First-principles data

According to r2SCAN+rVV10, P42/nmc Hf0.5Zr0.5O2 containing 12.5 cation% Y, 6.25 cation% Ti and compensating vacancies on 3.12% of O sites (stress-free, one quasi-random Hf13Zr13Y4Ti2O62 cell) (remark: not checked against measurements; the tetragonal cell is distorted, and is tetragonal only on average) has a mean optical dielectric constant of 4.81.
At the HSE06 level, P42/nmc tetragonal Hf0.5Zr0.5O2, Nd on 18.8% of cation sites, compensating O vacancies on 4.69% of O sites (stress-free, one quasi-random Hf13Zr13Nd6O61 cell) (remark: not checked against measurements; the tetragonal cell is distorted, and is tetragonal only on average; the cell is held, and may deform if free; nearer to cubic than to tetragonal) shows a mean optical dielectric constant of 4.45.
According to HSE06, P42/nmc tetragonal HfO2, Pb on 3.12% of cation sites, compensating O vacancies on 1.56% of O sites (stress-free, one quasi-random Hf31PbO63 cell) (remark: not checked against measurements; the tetragonal cell is distorted, and is tetragonal only on average) has a mean optical dielectric constant of 4.48.
At the PBEsol level, the P21/c monoclinic phase of Hf0.5Zr0.5O2 with Co dopants at 9.38% of cation sites and charge-neutralizing O vacancies at 4.69% of sites (stress-free, one quasi-random Zr15Hf14Co3O61 cell) (remark: not checked against measurements) shows a mean optical dielectric constant of 5.20.
According to LDA, monoclinic Hf0.5Zr0.5O2 of space group P21/c doped with Al (3.12% of cation sites) and Sc (3.12% of cation sites), compensated by vacancies on 1.56% of O sites (stress-free, one quasi-random Hf15Zr15AlScO63 cell) (remark: not checked against measurements) has a mean optical dielectric constant of 5.07.
At the LDA level, tetragonal (P42/nmc) Hf0.5Zr0.5O2 with Gd on 6.25% of the cation sites and compensating vacancies on 1.56% of the O sites (clamped to the polar phase's (111) plane at 0% biaxial strain, in its own lowest orientation, one quasi-random Hf15Zr15Gd2O63 cell) (remark: not checked against measurements; the tetragonal cell is distorted, and is tetragonal only on average) shows a mean optical dielectric constant of 5.31.
At the LDA level, monoclinic ZrO2 of space group P21/c doped with La (3.12% of cation sites) and Y (3.12% of cation sites), compensated by vacancies on 1.56% of O sites (stress-free, one quasi-random Zr30LaYO63 cell) (remark: not checked against measurements) shows a mean optical dielectric constant of 5.24.
According to r2SCAN, P42/nmc tetragonal HfO2, Ca on 3.12% of cation sites, compensating O vacancies on 1.56% of O sites (clamped to the polar phase's (001) plane at 0% biaxial strain, in its own lowest orientation, one quasi-random Hf31CaO63 cell) (remark: not checked against measurements; the tetragonal cell is distorted, and is tetragonal only on average; the atoms moved further after the cell was relaxed, which leaves some stress) has a mean optical dielectric constant of 4.64.
According to r2SCAN+rVV10, P42/nmc tetragonal ZrO2, Be on 9.38% of cation sites, compensating O vacancies on 4.69% of O sites (stress-free, one quasi-random Zr29Be3O61 cell) (remark: not checked against measurements; the tetragonal cell is distorted, and is tetragonal only on average) has a mean optical dielectric constant of 4.80.
At the HSE06 level, Pca2₁ HfO2 with 6.25% Yb on cation sites, compensated by vacancies on 1.56% of O sites (stress-free, one quasi-random Hf30Yb2O63 cell) (remark: not checked against measurements) shows a mean optical dielectric constant of 4.36.
At the LDA level, monoclinic (P21/c) Hf0.5Zr0.5O2 with Co on 6.25% of the cation sites and compensating vacancies on 3.12% of the O sites (stress-free, one quasi-random Hf15Zr15Co2O62 cell) (remark: not checked against measurements; the gap is narrow, which makes responses unsure) shows a mean optical dielectric constant of 5.26.
According to PBEsol, tetragonal P42/nmc ZrO2 with Si substituting 6.25% of the cations (clamped to the polar phase's (111) plane at +3% biaxial strain, in its own lowest orientation, one quasi-random Zr30Si2O64 cell) (remark: not checked against measurements; the tetragonal cell is distorted, and is tetragonal only on average) has a mean optical dielectric constant of 5.34.